Simulation summary

[HSE06 (partly with r2SCAN force constants) + T-matrix and Boltzmann transport] beta-SiC, Fe_{Si}, defect density 1e20 cm-3, -1 charge state, 5 unpaired spins, electron-phonon scattering not included (remark: the same calculation in r2SCAN missed its lab check on dopants that give free carriers; the defect's scattering is probably a little low; leaves out scattering by the defect's spin or reorientation; may not be converged in the phonon mesh): lattice thermal conductivity at 300 K (with only the defect's force-constant change) = 369 W/(m K)
[PBEsol (partly with r2SCAN force constants) + T-matrix and Boltzmann transport] zinc blende AlP, Sn_{Al}, N_defect = 1e20 cm^-3, charge state +1, free-carrier scattering omitted (remark: the same calculation in r2SCAN missed its lab check on dopants that give free carriers): lattice thermal conductivity at 300 K (with only the defect's mass change) = 39.5 W/(m K)
[r2SCAN + T-matrix and Boltzmann transport] C [Fd-3m], Te on C's site, charge +2, no free-carrier scattering (remark: this method missed its lab check on dopants that give free carriers): lattice thermal conductivity at 300 K (1e17 defects/cm³) = 2310 W/(m K), lattice thermal conductivity at 300 K (1e18 defects/cm³) = 2120 W/(m K), lattice thermal conductivity at 300 K (1e19 defects/cm³) = 1410 W/(m K), lattice thermal conductivity at 300 K (1e20 defects/cm³) = 455 W/(m K)
[r2SCAN + T-matrix and Boltzmann transport] cubic BAs [F-43m], vacancy on As's site, charge +1, no free-carrier scattering (remark: this method missed its lab check on dopants that give free carriers; a lower structure may have been missed; this charge state may not be the stable one): lattice thermal conductivity at 300 K (1e17 defects/cm³) = 1400 W/(m K), lattice thermal conductivity at 300 K (1e18 defects/cm³) = 1050 W/(m K), lattice thermal conductivity at 300 K (1e19 defects/cm³) = 366 W/(m K), lattice thermal conductivity at 300 K (1e20 defects/cm³) = 98.1 W/(m K)
[HSE06 (partly with r2SCAN force constants) + T-matrix and Boltzmann transport] zinc-blende GaAs [F-43m], K on Ga's site, charge -2, K relaxed off the site, no free-carrier scattering, 1e20 defects/cm³ (remark: the same calculation in r2SCAN missed its lab check on dopants that give free carriers; from a small supercell, whose images affect the defect strongly; rough, as an atom is too loosely held to be harmonic): lattice thermal conductivity at 300 K (with only the defect's mass change) = 42.5 W/(m K)
[PBEsol (partly with r2SCAN force constants) + T-matrix and Boltzmann transport] β-Si3N4, Nb_{Si}, defect charge +1, conc. 1E20 cm-3, w/o free-carrier scattering, directional avg. (remark: the same calculation in r2SCAN missed its lab check on dopants that give free carriers; the defect's scattering is probably a little low; may not be converged in the phonon mesh; this method makes the pure crystal's conductivity far too high): lattice thermal conductivity at 300 K (free paths limited by boundaries to 20 nm) = 16.4 W/(m K), lattice thermal conductivity at 300 K (free paths limited by boundaries to 100 nm) = 28.9 W/(m K), lattice thermal conductivity at 300 K (free paths limited by boundaries to 1000 nm) = 43.8 W/(m K)
[r2SCAN + T-matrix and Boltzmann transport] wurtzite AlN, Mg_{Al}, defect charge -1, conc. 1E20 cm-3, w/o free-carrier scattering, directional avg. (remark: this method missed its lab check on dopants that give free carriers; the defect's scattering is probably a little low): lattice thermal conductivity at 300 K (free paths limited by boundaries to 20 nm) = 33.9 W/(m K), lattice thermal conductivity at 300 K (free paths limited by boundaries to 100 nm) = 86.4 W/(m K), lattice thermal conductivity at 300 K (free paths limited by boundaries to 1000 nm) = 178 W/(m K)
[PBEsol (partly with r2SCAN force constants) + T-matrix and Boltzmann transport] wurtzite ZnO [P63mc], Nb on Zn's site, charge +3, no free-carrier scattering, 1e20 defects/cm³, averaged over directions (remark: the same calculation in r2SCAN missed its lab check on dopants that give free carriers; the change in the bonds probably reaches beyond the atoms calculated): lattice thermal conductivity at 300 K (with only the defect's mass change) = 43.9 W/(m K)
[r2SCAN + T-matrix and Boltzmann transport] c-BN, Na_{B}, q = -2, without phonon-carrier scattering (remark: this method missed its lab check on dopants that give free carriers; the defect's scattering is probably a little low): lattice thermal conductivity at 300 K (1e17 defects/cm³) = 811 W/(m K), lattice thermal conductivity at 300 K (1e18 defects/cm³) = 785 W/(m K), lattice thermal conductivity at 300 K (1e19 defects/cm³) = 647 W/(m K), lattice thermal conductivity at 300 K (1e20 defects/cm³) = 341 W/(m K), lattice thermal conductivity at 300 K (1e21 defects/cm³) = 121 W/(m K)
[PBEsol (partly with r2SCAN force constants) + T-matrix and Boltzmann transport] corundum (Al2O3), Mg_{Al}, N_defect = 1e20 cm^-3, charge state -1, free-carrier scattering omitted (remark: the same calculation in r2SCAN missed its lab check on dopants that give free carriers; the defect's scattering is probably a little low): lattice thermal conductivity at 300 K (perpendicular to c) = 34.9 W/(m K), lattice thermal conductivity at 300 K (along c) = 35.6 W/(m K)
[HSE06 (partly with r2SCAN force constants) + T-matrix and Boltzmann transport] diamond cubic Si, N_{i}, neutral charge state with 1 unpaired electron (remark: the same calculation in r2SCAN missed its lab check; leaves out scattering by the defect's spin or reorientation; from a small supercell, whose images affect the defect strongly): lattice thermal conductivity at 300 K (1e17 defects/cm³) = 174 W/(m K), lattice thermal conductivity at 300 K (1e18 defects/cm³) = 172 W/(m K), lattice thermal conductivity at 300 K (1e19 defects/cm³) = 156 W/(m K), lattice thermal conductivity at 300 K (1e20 defects/cm³) = 105 W/(m K), lattice thermal conductivity at 300 K (1e21 defects/cm³) = 50.2 W/(m K)
[PBEsol (partly with r2SCAN force constants) + T-matrix and Boltzmann transport] wurtzite GaN, Mg_{Ga}, defect charge -1, conc. 1E20 cm-3, w/o free-carrier scattering, directional avg. (remark: the same calculation in r2SCAN missed its lab check on dopants that give free carriers; the defect's scattering is probably a little low): lattice thermal conductivity at 300 K (free paths limited by boundaries to 20 nm) = 17.8 W/(m K), lattice thermal conductivity at 300 K (free paths limited by boundaries to 100 nm) = 43.3 W/(m K), lattice thermal conductivity at 300 K (free paths limited by boundaries to 1000 nm) = 90.6 W/(m K)